ordered LiMg2In0.5Ga1.5AlTe5 in P2, gap: HSE06, wavelength: 589, thickness: 500 by r²SCAN+rVV10 with independent particles and HSE06's gap → absorption coefficient at 589 nm 6.13 per μm, maximum theoretical power conversion efficiency (PCE) of a solar absorber layer 500 nm thick 18.1 %, high-frequency dielectric constant ε∞ in the independent-particle approximation 7.22
delafossite FeCuO2 in R-3m, gap: HSE06, wavelength: 589, thickness: 30 by r²SCAN+U with independent particles and HSE06's gap → absorption coefficient at 589 nm 17.13 per μm, maximum theoretical power conversion efficiency (PCE) of a solar absorber layer 30 nm thick 11.4 %, high-frequency dielectric constant ε∞ in the independent-particle approximation 6.66
Ta2O3Br3 in Pmmm, gap: G0W0, wavelength: 589, thickness: 500 by r²SCAN with independent particles and G0W0's gap → absorption coefficient at 589 nm 0.00 per μm, maximum theoretical power conversion efficiency (PCE) of a solar absorber layer 500 nm thick 6.3 %, high-frequency dielectric constant ε∞ in the independent-particle approximation 3.86